DFT-HSE06 run on C-type yttrium oxide, hafnium substituting for yttrium adjacent to calcium substituting for yttrium, charge -1, spin 1/2, on the Y site with 6 O at a mean 2.28 Å and the Y site with 6 O at a mean 2.28 Å, about C1 symmetry, nucleus: Hf with 6 O at 2.06 to 2.20 Å, part of the defect, 3.53 Å from the atom with the most spin (remark: hardly checked against measurements for such a metal; the isotropic part lacks core polarization) finished: hafnium-177 hyperfine interaction tensor eigenvalue closest to zero = 9.80 MHz, hafnium-177 hyperfine interaction tensor eigenvalue with the middle absolute value = 10.0 MHz, hafnium-177 hyperfine interaction tensor eigenvalue farthest from zero = 10.3 MHz
r2SCAN+rVV10 run on Ir(111) with no preadsorbed species, band of the symmetric Mo-F stretch of F bonded to Ir and Mo (mixed with the skeletal bend at Mo bonded to five F and Ir; the higher in wavenumber of 2 such; one mode per cell) at the reacting site after the step MoF6 → MoF5* + F*, lateral cell size 1.0 nm² (remark: not checked against measurements; the product may have lower forms) finished: IR band intensity per simulation cell (electric field along the surface normal) = 2.5 km/mol